First-principles data

[SOGGA] Nb4Ni3PtSi8 (I-42m, no. 121): volume = 13.8 Å³/atom
[MACE-MPA-0 (machine-learned potential)] CaLa4Zn5 (P4/mmm), (101) surface, 10.8 Å film: surface energy = 0.86 J/m2
[rev-vdW-DF2] SnSi3As4S4 (P1, no. 1): energy of formation = -0.29 eV/atom
[DFT (PBEsol)] BaTiS4 (C2/c), (001) surface, 11.1 Å film: ionization energy = 5.21 eV
[LAK] HgS (100) surface (Pmn21, no. 31), 15.3 Å thick film: electron affinity = 4.50 eV
[TASK] Cs4KAu5 (P4/mmm), (110) surface, 8.8 Å film: ionization energy = 3.48 eV
[r2SCAN+D3(BJ)] In4P2AsSb (Cm, no. 8), S_As defect (site 2 of 2), 1 of 4 replaced: substitution energy = -0.05 eV
[TPSS] Ta4Re2MoIr (Pmmm) (remark: doubtful: it includes the strain energy of another functional's geometry): energy of mixing from Ta4Mo3Ir and Ta4Re3Ir in the Pmmm structure = -17.90 meV/atom
[r2SCAN meta-GGA] Cs2Ag2HfSe4 (C222, no. 21), Ti_Hf defect, 1 of 4 replaced: lattice constant a = 6.321 Å, lattice constant b = 14.45 Å, lattice constant c = 6.299 Å, mean distance from the doped site to its 4 nearest neighbours = 2.426 Å, change in volume per atom = -0.767 %
[HSE06 hybrid DFT] Yb3Cu4Si4 (C2/m, no. 12), As_Si defect (6-fold site), 1 of 12 replaced: density of states within about 0.4 eV of the Fermi level = 0.502 states/eV per atom
[r2SCAN meta-GGA] Ti4PdS8 (F-43m, no. 216), neutral V_Pd defect, 52 atoms per supercell: mean outward shift of the defect site's first shell of neighbours = -0.090 Å, largest shift of a host atom = 0.090 Å
[DFT (PBEsol)] Ba2CaS3 (100) surface (Immm, no. 71), 8.6 Å thick film: theoretical band gap = 2.13 eV
[GAM] Rb3K2CuP2 (R-3m) (remark: doubtful): hole mass (harmonic mean over directions) = 1.549 m_e
[r2SCAN meta-GGA] CoPdNi2 (11-20) surface (P-6m2, no. 187), 5.1 Å thick film (remark: doubtful: it includes the strain energy of another functional's geometry): surface energy = 2.01 J/m2
[r2SCAN meta-GGA] Mg2MnCl6, neutral Mg-on-Cl antisite (next to 2 Mg and 1 Mn) in a sheet, 27-atom cell (remark: doubtful): ionization energy = 4.29 eV
[HSE06 hybrid DFT] Ti5Pt4NiGe5 (Cm), neutral Ni-on-Ge antisite (site 1 of 5), 45-atom cell, from the pure elements (remark: doubtful: it includes the strain energy of another functional's geometry): defect formation energy = 3.83 eV
[DFT (PBEsol)] EuHgSnS4 (Ama2, no. 40), Ag_Hg defect, 1 of 4 replaced: lattice constant a = 10.14 Å, lattice constant b = 10.13 Å, lattice constant c = 6.526 Å, mean distance from the doped site to its 4 nearest neighbours = 2.589 Å, change in volume per atom = -0.858 %
[HSE06 hybrid DFT] KAg2FeV2O8 (P-3, no. 147), neutral vanadium antisite on the Ag site, 42-atom supercell, elemental reference states (remark: not the ground state; doubtful: it includes the strain energy of another functional's geometry): defect formation energy = -3.05 eV
[MVS] VPt2SSe5 (Cm, no. 8), nanosheet, 2-layer stack: net moment = 0.11 μB/atom
[HSE06 hybrid DFT] In5As4Sb (Cm), neutral In vacancy (next to 4 As), 30-atom cell (remark: doubtful): net spin moment of the cell = 0.001 μB, largest spin moment on one atom = 0.023 μB
[HSEsol+SOC] LaNbO4 (P2/c), (010) surface, 5.7 Å film: electron affinity = 1.91 eV
[TM] Mg2TiAu3 (P4/mmm, no. 123): net moment = 0.15 μB/atom
[rVV10] MoVSe4 (Pmma), Bi substituting for Se (next to 1 Mo and 2 V), 1 in 16: net spin moment of the cell = 0.000 μB, largest spin moment on one atom = 0.000 μB
[BEEF-vdW] IrCo (I41/amd): density of states within about 0.4 eV of the Fermi level = 1.270 states/eV per atom, spin polarisation near the Fermi level = -15.78 %, largest spin moment on one atom = 0.979 μB